DFT results

When SnCuLiMgSTe3 (P1) is calculated with LMBJ (remark: doubtful), the average electron effective mass is 0.45 mₑ.

When C6H6BrN (P2_1/m) (under 1.5 GPa pressure) is calculated with r2SCAN+D3(BJ) (remark: doubtful: two programs disagree under rVV10), the average electron effective mass is 3.12 mₑ.

When Mo4Pd5Pt3 (C2) is calculated with SOGGA, the atomic volume is 15 Å³ per atom.

We ran hybrid DFT (HSE06) on SrCuInS3 (Cmcm) (-1.5% uniaxial strain along [001]) and found that its calculated minimum vertical band gap is 1.598 eV.

We ran DFT-PBEsol on Cu4Ge2Se3S3 (Pm) and found that its formation energy from the elements is -0.2 eV per atom.

We ran SevenNet-l3i5 (machine-learned potential) on Ta2Ca3O3Se4 (P6_3) and found that its formation energy from the elements is -2.0 eV per atom.

When In4AlGa5As8Bi2 (C2) (+2.25% shear deformation between [010] and [100]) is calculated with B3LYP (remark: doubtful: the k-mesh, or the interpolation on it, may be too coarse), the calculated minimum vertical band gap is 0.305 eV.

We ran PET-OMAD-S (machine-learned potential) on TlI-type SnS (under biaxial strain of +3% in the (001) plane) and found that its energy relative to the unstrained structure is 7.750 meV per atom and its mean in-plane stress (negative in compression) is 1.719 GPa.

We ran DFT (LDA) on Mg2PbSnSe2Te2 (P3m1) and found that its average electron effective mass is 0.32 mₑ.

When Al12NiCu (R-3) is calculated with DFT (r2SCAN), the calculated band gap Eg is 0.0 eV.

When C4H9NO2Te (P-1) is calculated with evGW@r2SCAN, the calculated band gap Eg is 5.7 eV.

When NiW2Ta3 (Cmmm) is calculated with SCAN+rVV10, the N(E) within ~0.2 eV of EF is 0.858 states/eV per atom.